Computed values

compound; system; functional; remark; result
amorphous SiO2 with 4.1 OH/nm²; "reaction O-H* + O-SiH2(NEt2)* → (O)2SiH2* + HNEt2 (later ligand exchange; following O-H* + SiH2(NEt2)2 → O-SiH2(NEt2)* + HNEt2; the grafted Si is bonded to one O of the surface), 1.45 nm² cell"; ωB97M-V//r²SCAN+rVV10; "r2SCAN+rVV10 missed its lab check on barriers; may be largely strain; one patch of a glass that a learned potential made"; "activation barrier 0.54 eV; reverse barrier (from the adsorbed products) 0.92 eV; overall barrier (largest rise from any state to a later one, desorption included) 0.62 eV"
F-terminated Si(111) with one F per top-layer Si atom; "etch step (*Si)SiF3 + *Si-F → *Si + *Si + SiF4(g) (SiF4 leaving, with a neighbour's F; once the site has reacted with 2 F2), 1.15 nm² cell"; RPBE//r²SCAN+rVV10; "r2SCAN+rVV10 missed its lab check on barriers; an adsorbed atom starts beneath the surface"; "activation barrier 0.90 eV; reverse barrier (from the adsorbed products) 2.03 eV"